{"compound": "OsCeNaH6", "space_group": "F-43m, No. 216", "method": "DFT (r2SCAN)", "mean Bader basin volume (Na) [Å³]": 8.6, "mean Bader basin volume (Ce) [Å³]": 19.9, "mean Bader basin volume (Os) [Å³]": 18.6, "mean Bader basin volume (H) [Å³]": 8.1}
{"compound": "Ga2Ag4La", "space_group": "Cmmm, No. 65", "method": "DFT (r2SCAN)", "mean Bader basin volume (La) [Å³]": 23.4, "mean Bader basin volume (Ag) [Å³]": 19.9, "mean Bader basin volume (Ga) [Å³]": 18.6}
{"compound": "rock-salt tantalum nitride", "method": "DFT (r2SCAN)", "mean Bader basin volume (Ta) [Å³]": 10.9, "mean Bader basin volume (N) [Å³]": 10.3}
{"compound": "AgCs2GeCl5", "space_group": "Cmc2_1, No. 36", "method": "r2SCAN+rVV10", "mean Bader basin volume (Cs) [Å³]": 36.5, "mean Bader basin volume (Ag) [Å³]": 24.1, "mean Bader basin volume (Ge) [Å³]": 17.6, "mean Bader basin volume (Cl) [Å³]": 32.1}
{"compound": "Zn3Pd5", "space_group": "Cmmm, No. 65", "method": "DFT (r2SCAN)", "mean Bader basin volume (Pd) [Å³]": 16.1, "mean Bader basin volume (Zn) [Å³]": 11.2}
{"compound": "NpNa2Cl5", "space_group": "Cmcm, No. 63", "method": "r2SCAN+U", "mean Bader basin volume (Na) [Å³]": 9.7, "mean Bader basin volume (Np) [Å³]": 21.9, "mean Bader basin volume (Cl) [Å³]": 36.5}
{"compound": "Sc2Hf", "space_group": "C2/m", "method": "DFT (r2SCAN)", "mean Bader basin volume (Sc) [Å³]": 16.2, "mean Bader basin volume (Hf) [Å³]": 38.9}
{"compound": "Ni5MgAs3", "space_group": "Cmcm, No. 63", "method": "DFT (r2SCAN)", "mean Bader basin volume (Mg) [Å³]": 7.0, "mean Bader basin volume (Ni) [Å³]": 12.1, "mean Bader basin volume (As) [Å³]": 20.3}
{"compound": "UK3Te4", "space_group": "P2/c, No. 13", "method": "r2SCAN+rVV10", "mean Bader basin volume (K) [Å³]": 23.0, "mean Bader basin volume (U) [Å³]": 22.4, "mean Bader basin volume (Te) [Å³]": 54.1}
{"compound": "Ti3Pd4Sb4", "space_group": "I-42m", "method": "DFT (r2SCAN)", "mean Bader basin volume (Ti) [Å³]": 11.3, "mean Bader basin volume (Pd) [Å³]": 22.3, "mean Bader basin volume (Sb) [Å³]": 27.3}
{"compound": "CaAsN", "space_group": "P2_1/m, No. 11", "method": "DFT (r2SCAN)", "mean Bader basin volume (Ca) [Å³]": 13.0, "mean Bader basin volume (As) [Å³]": 24.3, "mean Bader basin volume (N) [Å³]": 17.8}
{"compound": "Rh4CuGa3", "space_group": "Pmmm", "method": "DFT (r2SCAN)", "mean Bader basin volume (Rh) [Å³]": 16.0, "mean Bader basin volume (Cu) [Å³]": 10.7, "mean Bader basin volume (Ga) [Å³]": 10.6}